formula  symmetry  case  method  result
cubic CsCaYF6  F-43m  -  r2SCAN  volume 19.6 Å³ per atom
rhombohedral RbBiO2  R-3m  -  HSE06  calculated band gap 1.69 eV
rhombohedral PdTiF6  R-3  transition: Néel  r2SCAN linear response, Monte Carlo  Néel temperature by linear response 24 K
rhombohedral MgCd2WO6  R3  -  HSEsol  calculated band gap 4.36 eV
triclinic Au3Mo4F32  P-1  -  r2SCAN+U  density 3.57 g/cm³; energy above competing phases 44 meV/atom
orthorhombic Ca2(BF4)3Cl  C2221  -  r2SCAN  formation energy -3.34 eV per atom
tetragonal BaReO2N  P4/mmm  spin-paired calculation  r2SCAN  volume 12.9 Å³ per atom
CrCoP  Pnma  -  PBE  density 6.91 g/cm³; energy above competing phases -91 meV/atom; cohesive energy 4.80 eV/atom; states at Fermi level 0.61 per eV per atom
monoclinic CuZnI3  Cm  -  r2SCAN+rVV10  net magnetic moment 0.00 μB per atom
monoclinic MnO(OH)2  Cc  -  r2SCAN+U+rVV10  net magnetic moment 0.00 μB per atom
rhombohedral Mn3(PO4)2  R-3m  -  r2SCAN+U  calculated band gap 3.39 eV
Li3Sc3Te2O12  R3  -  r2SCAN+rVV10  volume 11.3 Å³ per atom
Pd2In  I4/mmm  -  r2SCAN  net magnetic moment 0.00 μB per atom
rhombohedral Mn5O8  R-3m  double counting: following, kelvin: 600  PBEsol+DMFT at 600 K  magnetic ions' share of the states at the poorer edge of the gap by DMFT, taken as 0 if there is no gap or a wide band sets it 53 %
orthorhombic CsWSbO6  Ima2  temperature: 1200  PET-MAD corrected by r2SCAN  mean linear thermal expansion from 300 K to 1200 K in dynamics under a potential corrected by DFT 6.4 10⁻⁶/K; size of the mean linear thermal expansion from 300 to 1200 K 6.4 10⁻⁶/K
CsSbOF4  Imma  -  r2SCAN  formation energy -2.58 eV per atom